* scission of surface-bound CH2C(O)CHCC into surface-bound CCCHCO and CH2 on Ru(10-11): harmonic transition-state theory on r2SCAN+rVV10//rev-vdW-DF2 (remark: the same calculation in rev-vdW-DF2 missed its lab check on barriers) log10 of the rate constant of the forward reaction in s⁻¹ at 200 °C 3.0, log10 of the rate constant of the forward reaction in s⁻¹ at 300 °C 4.8, log10 of the rate constant of the forward reaction in s⁻¹ at 400 °C 6.1, log10 of the site-normalized backward rate constant in s⁻¹ at unit coverages, 300 °C 4.0
* gas-phase dissociative ionization e⁻ + Hf(tBu)Cl3 → HfCl3 + tBu⁺ + 2 e⁻: PBE0-D3(BJ)//ωB97X-D3(BJ) (remark: not checked against measurements) thermodynamic threshold (T = 0 K) 9.60 eV
* reaction MoCp(NH)* → MoCpN* + H* on Mo/N-terminated β-Mo2N(001): r2SCAN+rVV10//rev-vdW-DF2 (remark: the same calculation in rev-vdW-DF2 missed its lab check) activation energy (E_a) relative to the adsorbed reactant state 1.28 eV
* wurtzite GaN doped with Sc (16.7% of all cation sites), with the dopants restricted to alternating c-planes, stress-free, Ga40Sc8N48 cell: DFT (PBEsol) (remark: not checked against measurements) thickness coupling coefficient kt² 3.2 %
* an isolated pair of neutral B and La atoms, lowest electronic state found, relative to the separate atoms: scalar-relativistic r2SCAN (remark: not checked against measurements) two-body interaction energy at 0.45 Å separation 804.3 eV, two-body interaction energy at 0.5 Å separation 599.7 eV, two-body interaction energy at 0.6 Å separation 344.5 eV, two-body interaction energy at 0.7 Å separation 208.8 eV
* dissociative electron capture by gaseous S2F2 to give SSF + F⁻, parent molecule: disulfur difluoride: CCSD(T)//ωB97X-D3(BJ) (remark: not checked against measurements) thermodynamic threshold (T = 0 K) -0.24 eV
* thermal ALD of Al3Sc on Al/Sc-terminated Al3Sc(111) from ScCp3, then AlCl3, then H2, doses: 10 Pa for 2 s then 100 Pa for 10 s then 100 Pa for 10 s, with 5 s purges: a mean-field microkinetic model on optB88-vdW//rev-vdW-DF2 (worse than guessing on published processes) (remark: this model missed its lab check; the precursor already loosens a ligand as it lands; the model has no sink for the precursor's carbon, so any that stays limits growth; saturation is unsure, as dense layers rebuild the surface; no growth of Al3Sc, with solid C favoured; that may be false, as this functional puts deposition too far uphill; not yet steady) net growth per cycle (GPC) of Al at 200 °C -0.069 atoms/nm², net growth per cycle (GPC) of Sc at 200 °C -0.023 atoms/nm²
* second transition state in the aqueous cleavage of the Hf-O bond of Hf(OH)3-OZr(OH)3 (a cluster model of doped or mixed HfO2) by F⁻, 3 further explicit waters, etchant at 1 mol/L, a path on which the metal first binds the new group; at this point: 2 H transfers: ωB97M-V/SMD//B3LYP-D4 Hf(central)–O(leaving) Wiberg index 0.62, IAO net charge q(Hf) of the central atom 1.76 e, IAO charge on the leaving O -0.86 e